Simulation summary

Mo₃B₂ (P4/mbm) was studied in DFT (r2SCAN), where its plasma frequency equals 5.8 eV, its RMS Fermi speed equals 0.57 ×10⁶ m/s, its Allen–Dynes logarithmically averaged phonon energy equals 26 meV, its root-mean-square phonon energy ħω_2 weighted by electron–phonon coupling equals 33 meV, its product λ⟨ω²⟩ of electron-phonon coupling strength and mean-square phonon energy equals 730 meV² and its λ-weighted median phonon energy equals 24 meV.
Within PBEsol+SOC, BaCuIn₂Sn (I4mm) is found to have a plasma frequency of 4.7 eV, an RMS Fermi speed of 0.73 ×10⁶ m/s, a N(E_F) for both spins of 0.40 per eV per atom, a total e–ph coupling constant of 0.40, a transport electron-phonon coupling constant of 0.39 and a λ_tr-weighted median phonon energy of 10 meV.
MgIn₇ (Fm-3m) was studied in DFT (r2SCAN), where its plasma frequency equals 8.4 eV, its RMS Fermi speed equals 1.34 ×10⁶ m/s, its Allen–Dynes logarithmically averaged phonon energy equals 6.4 meV, its root-mean-square phonon energy ħω_2 weighted by electron–phonon coupling equals 8.5 meV, its product λ⟨ω²⟩ of electron-phonon coupling strength and mean-square phonon energy equals 62 meV² and its λ-weighted median phonon energy equals 6.2 meV.
Within DFT (r2SCAN), Y₂Ir₂Cu (Immm) is found to have a plasma frequency of 4.0 eV, an RMS Fermi speed of 0.45 ×10⁶ m/s, a N(E_F) for both spins of 0.57 per eV per atom, a total e–ph coupling constant of 0.47, a transport electron-phonon coupling constant of 0.49 and a λ_tr-weighted median phonon energy of 10 meV.
BaCa₂Ag₂Sn₂ (R-3m) was studied in PBEsol+SOC, where its plasma frequency equals 1.6 eV, its RMS Fermi speed equals 0.39 ×10⁶ m/s, its N(E_F) for both spins equals 0.19 per eV per atom, its total e–ph coupling constant equals 0.13, its transport electron-phonon coupling constant equals 0.13 and its λ_tr-weighted median phonon energy equals 9.5 meV.
Co₂Al₂Ge (P-3m1) was studied in DFT (r2SCAN), where its plasma frequency equals 4.8 eV, its RMS Fermi speed equals 0.45 ×10⁶ m/s, its Allen–Dynes logarithmically averaged phonon energy equals 24 meV, its root-mean-square phonon energy ħω_2 weighted by electron–phonon coupling equals 27 meV, its product λ⟨ω²⟩ of electron-phonon coupling strength and mean-square phonon energy equals 160 meV² and its λ-weighted median phonon energy equals 25 meV.
DyNi₄As₂ (P4₂/mnm) was studied in DFT (r2SCAN), where its plasma frequency equals 2.8 eV, its RMS Fermi speed equals 0.26 ×10⁶ m/s, its N(E_F) for both spins equals 0.63 per eV per atom, its total e–ph coupling constant equals 0.26, its transport electron-phonon coupling constant equals 0.29 and its λ_tr-weighted median phonon energy equals 18 meV.
Within DFT (r2SCAN), AlB2-type ZrB₂ is found to have a plasma frequency of 4.5 eV, an RMS Fermi speed of 0.95 ×10⁶ m/s, an Allen–Dynes logarithmically averaged phonon energy of 45 meV, a root-mean-square phonon energy ħω_2 weighted by electron–phonon coupling of 56 meV, a product λ⟨ω²⟩ of electron-phonon coupling strength and mean-square phonon energy of 400 meV² and a λ-weighted median phonon energy of 34 meV.
Zr₅GeSb₃ (P6₃/mcm) was studied in DFT (r2SCAN), where its plasma frequency equals 2.8 eV, its RMS Fermi speed equals 0.36 ×10⁶ m/s, its N(E_F) for both spins equals 0.47 per eV per atom, its total e–ph coupling constant equals 0.39, its transport electron-phonon coupling constant equals 0.39 and its λ_tr-weighted median phonon energy equals 17 meV.
Within DFT (r2SCAN), Ca₂Ni₂Zn₃ (C2/m) is found to have a plasma frequency of 4.6 eV, an RMS Fermi speed of 0.52 ×10⁶ m/s, a N(E_F) for both spins of 0.52 per eV per atom, a total e–ph coupling constant of 0.33, a transport electron-phonon coupling constant of 0.33 and a λ_tr-weighted median phonon energy of 14 meV.
Within DFT (r2SCAN), ErCuSb₂ (P4/nmm) is found to have a ħω_p,a of 6.1 eV and a c-axis plasma frequency of 2.4 eV.
ThPd₂Si₂ (I4/mmm) was studied in PBEsol+SOC, where its ħω_p,a equals 4.2 eV and its c-axis plasma frequency equals 5.7 eV.
Within DFT (r2SCAN), Ti₆Ge₅ (Ibam) is found to have a plasma frequency of 2.0 eV, an RMS Fermi speed of 0.16 ×10⁶ m/s, a N(E_F) for both spins of 1.03 per eV per atom, a total e–ph coupling constant of 0.77, a transport electron-phonon coupling constant of 0.74 and a λ_tr-weighted median phonon energy of 19 meV.
Ti₃TaC₄ (Pm-3m) was studied in PBEsol+SOC, where its plasma frequency equals 5.0 eV, its RMS Fermi speed equals 0.64 ×10⁶ m/s, its N(E_F) for both spins equals 0.24 per eV per atom, its total e–ph coupling constant equals 0.37, its transport electron-phonon coupling constant equals 0.43 and its λ_tr-weighted median phonon energy equals 42 meV.
Mg₁₄ZnIn (P4/mmm) was studied in DFT (r2SCAN), where its plasma frequency equals 7.3 eV, its RMS Fermi speed equals 1.06 ×10⁶ m/s, its N(E_F) for both spins equals 0.39 per eV per atom, its total e–ph coupling constant equals 0.33, its transport electron-phonon coupling constant equals 0.30 and its λ_tr-weighted median phonon energy equals 16 meV.
Within DFT (r2SCAN), Sc₃PtZn₂ (P-3m1) is found to have a plasma frequency of 4.1 eV, an RMS Fermi speed of 0.43 ×10⁶ m/s, an Allen–Dynes logarithmically averaged phonon energy of 10 meV, a root-mean-square phonon energy ħω_2 weighted by electron–phonon coupling of 16 meV, a product λ⟨ω²⟩ of electron-phonon coupling strength and mean-square phonon energy of 130 meV² and a λ-weighted median phonon energy of 8.3 meV.
NbMnFe₄ (F-43m) was studied in DFT-PBEsol, where its ω_p for majority-spin electrons equals 2.9 eV, its majority-spin density of states at the Fermi level equals 0.29 per eV per atom, its majority-spin electron–phonon coupling constant λ equals 0.19, its transport e-ph coupling strength of majority-spin electrons equals 0.22, its minority-spin plasma energy equals 2.7 eV and its minority-spin DOS at E_F equals 0.44 per eV per atom.
Within DFT (r2SCAN), Y₅Ge₃ (P6₃/mcm) is found to have a plasma frequency of 1.7 eV, an RMS Fermi speed of 0.23 ×10⁶ m/s, a N(E_F) for both spins of 0.51 per eV per atom, a total e–ph coupling constant of 0.28, a transport electron-phonon coupling constant of 0.32 and a λ_tr-weighted median phonon energy of 14 meV.
FeSi-type TcSi was studied in DFT (r2SCAN), where its plasma frequency equals 3.2 eV, its RMS Fermi speed equals 0.28 ×10⁶ m/s, its N(E_F) for both spins equals 0.64 per eV per atom, its total e–ph coupling constant equals 0.57, its transport electron-phonon coupling constant equals 0.60 and its λ_tr-weighted median phonon energy equals 21 meV.
Within DFT (r2SCAN), Ca₃Cu₄Zn₄ (I-43m) is found to have a plasma frequency of 3.5 eV, an RMS Fermi speed of 0.53 ×10⁶ m/s, a N(E_F) for both spins of 0.32 per eV per atom, a total e–ph coupling constant of 0.24, a transport electron-phonon coupling constant of 0.25 and a λ_tr-weighted median phonon energy of 13 meV.
TiSi (Cmcm) was studied in DFT (r2SCAN), where its ħω_p,a equals 2.9 eV, its plasma energy ħω_p in the b direction equals 3.0 eV and its c-axis plasma frequency equals 3.3 eV.
Within DFT-PBEsol, MgCrPd₆ (P4/mmm) is found to have a plasma frequency per spin channel of 2.4 eV, a single-spin density of states at the Fermi energy of 0.44 per eV per atom, an EPC constant λ (each spin) of 0.23 and a transport electron-phonon coupling constant for each spin channel of 0.26.
ScMo (P4/nmm) was studied in DFT (r2SCAN), where its plasma frequency equals 3.9 eV, its RMS Fermi speed equals 0.41 ×10⁶ m/s, its N(E_F) for both spins equals 0.65 per eV per atom, its total e–ph coupling constant equals 0.26, its transport electron-phonon coupling constant equals 0.25 and its λ_tr-weighted median phonon energy equals 22 meV.
Mg₂Ni₃Al (R-3m) was studied in DFT (r2SCAN), where its plasma frequency equals 4.0 eV, its RMS Fermi speed equals 0.49 ×10⁶ m/s, its Allen–Dynes logarithmically averaged phonon energy equals 22 meV, its root-mean-square phonon energy ħω_2 weighted by electron–phonon coupling equals 25 meV, its product λ⟨ω²⟩ of electron-phonon coupling strength and mean-square phonon energy equals 82 meV² and its λ-weighted median phonon energy equals 22 meV.